Calculations on GaAl3As3P (space group Pmm2) with DFT (r2SCAN) yield a lowest optical phonon frequency at Γ (imaginary shown as negative) of 79.94 cm⁻¹, a lattice thermal conductivity (κxx + κyy + κzz)/3 at 300 K of 37.33 W/(m·K) and a Tr(κL)/3 at 300 K with zero isotopic mass variance of 37.74 W/(m·K). With SevenNet-l3i5 (machine-learned potential), we obtain for MgHfAs2 (space group R-3m) a lowest optical phonon frequency at Γ (imaginary shown as negative) of 105.2 cm⁻¹. With HSE06+D3, we obtain for HfZrS2Se2 (space group Cm) (+1% [010] uniaxial strain) a lowest optical phonon frequency at Γ (imaginary shown as negative) of 61.50 cm⁻¹. Calculations on Ga4P3As (space group P3m1) with DFT (r2SCAN) yield a lowest optical phonon frequency at Γ (imaginary shown as negative) of 59.27 cm⁻¹. Calculations on YRu2Ga2C (space group P4/mmm) with hybrid DFT (HSE06) yield a lowest optical phonon frequency at Γ (imaginary shown as negative) of 106.5 cm⁻¹. With DFT (r2SCAN), we obtain for CdY2Ag (space group P4/mmm) (+2.4% biaxial strain in the (001) plane, other dimensions held) a lowest optical phonon frequency at Γ (imaginary shown as negative) of 69.30 cm⁻¹. Calculations on WRu3 (space group Pm-3m) with N12 yield a lowest optical phonon frequency at Γ (imaginary shown as negative) of 104.6 cm⁻¹. With DFT (r2SCAN), we obtain for Zn3WN4 (space group I-42m) a lowest optical phonon frequency at Γ (imaginary shown as negative) of 146.2 cm⁻¹, a lattice thermal conductivity (κxx + κyy + κzz)/3 at 300 K of 41.78 W/(m·K), a κ_lat ⊥ c at 300 K of 41.33 W/(m·K) and a Tr(κL)/3 at 300 K with zero isotopic mass variance of 47.29 W/(m·K). Calculations on BeHgS2 (space group P-4m2) with DFT (LDA) yield a lowest optical phonon frequency at Γ (imaginary shown as negative) of 70.95 cm⁻¹. With PBEsol+D4, we obtain for GaBr2 (space group C2/m) (remark: doubtful: it relaxed to a cell whose proportions differ from the given one's by over 8%) a lowest optical phonon frequency at Γ (imaginary shown as negative) of 29.10 cm⁻¹. Calculations on ZnBi2TiO6 (space group R3) with DFT (r2SCAN) yield a lowest optical phonon frequency at Γ (imaginary shown as negative) of 82.33 cm⁻¹, a mean high-frequency relative permittivity of 6.044, a directionally averaged long-wavelength refractive index of 2.458 and an extraordinary minus ordinary refractive index of -0.143. Calculations on Cd5S3Se2 (space group R-3m) with DFT (r2SCAN) yield a lowest optical phonon frequency at Γ (imaginary shown as negative) of 40.70 cm⁻¹.